Simulation summary

r²SCAN gives hexagonal VCsCl₃ (remark: not the ground state) a net magnetic moment μ of 0.60 μB per atom.
SevenNet-l3i5 (machine-learned potential) gives tetragonal In₄BaGe₂Si in P4/mmm a ΔH_f of -0.10 eV per atom.
PBEsol predicts that tetragonal ZnFr₂F₅ in P4/mmm has a ΔH_f of -2.26 eV per atom.
SevenNet-l3i5 (machine-learned potential) predicts that SnPbGeCSi8 in P1 has a ΔH_f of 0.26 eV per atom.
rVV10 predicts that triclinic Se₅S₃ in P1 (at 6 GPa) has a calculated minimum direct band gap of 0.792 eV.
r²SCAN predicts that tetragonal AgCsH₂I₄ in I422 (on the lattice of CsKH2I4) has a nearest-neighbor distance averaged over all atoms of 2.407 Å and an average distance from the Ag site to its 8 nearest neighbors of 3.857 Å.
LDA predicts that cubic IrGe in P2₁3 has a lowest optical phonon frequency at Γ (imaginary shown as negative) of 92.75 1/cm.
BLYP predicts that cubic AlYF₆ in Fm3̄m (+1.5% biaxial strain in the (001) plane) has an atomic volume of 16.9 Å³ per atom.
r²SCAN predicts that PtTe2 in Pnnm (remark: without LO-TO splitting) has a highest-frequency Γ mode without LO–TO splitting of 156 1/cm.
HSE06 predicts that tetragonal GaBaGeF in P4/nmm has a density of electronic states g(E) within roughly 0.2 eV on either side of the Fermi level of 0.088 states/eV per atom.
MACE-MPA-0 (machine-learned potential) predicts that cubic PdK₂H₆ in Fm3̄m has a G_H of 9.41 GPa, a Young's modulus (Voigt–Reuss–Hill average) of 24.67 GPa, a c11 of 35.05 GPa, a c12 of 15.19 GPa, a c44 of 9.07 GPa and a Hill-averaged Poisson ratio of 0.311.
HSE12+SOC predicts that orthorhombic CuIrHf in Cmcm has a calculated band-gap energy of 0.00 eV.
r²SCAN gives YCuOS in P4/nmm (at 5 GPa) (remark: without LO-TO splitting) a highest-frequency Γ mode without LO–TO splitting of 574 1/cm.
LDA gives monoclinic InZrHfMg in P2/m a density of electronic states g(E) within roughly 0.4 eV on either side of the Fermi level of 0.837 states/eV per atom.
GW (G0W0 from r²SCAN) gives monoclinic Sc₂Sr₂O₅ in C2/m (at 2.5 GPa) a calculated minimum direct band gap of 5.422 eV.
HISS gives cubic Cu₄AuZr in F4̄3m (+1.6% biaxial strain in the (111) plane) a lowest optical phonon frequency at Γ (imaginary shown as negative) of 97.14 1/cm.
PET-OMAD-S (machine-learned potential) gives tetragonal Al₂S₂Te in I4₁md a compression modulus of 30 GPa.
TM gives triclinic KYNa₂I₅Br in P1 (remark: doubtful: it includes the strain energy of another functional's geometry) a ΔH_f of -1.64 eV per atom.
PBEsol gives tetragonal ordered Mg₀.₅Zn₀.₅S in P4̄m2 an energy per atom referenced to the R3m structure of -3.78 meV atom⁻¹.
r²SCAN predicts that monoclinic AlLaSe₂ in P2₁ has an effective mass of electrons of 0.52 m_e.
TM gives orthorhombic PdTa₃ in Cmmm an atomic volume of 17.0 Å³ per atom.
HISS gives Sn5GeSi2C2 in Cm a density of electronic states g(E) within roughly 0.4 eV on either side of the Fermi level of 0.032 states/eV per atom and a ΔH_mix relative to Sn₅GeSi₄ (Imm2) and Sn₅GeC₄ (Imm2) of 83.73 meV atom⁻¹.
r²SCANh gives tetragonal LiNaKAsS₄ in I4̄ a calculated band-gap energy of 3.16 eV.
PBEsol gives rhombohedral ZnCs₄P₂ in R3̄m (+1.6% biaxial strain in the (0001) plane, other dimensions held) (remark: without LO-TO splitting) a highest-frequency Γ mode without LO–TO splitting of 406 1/cm.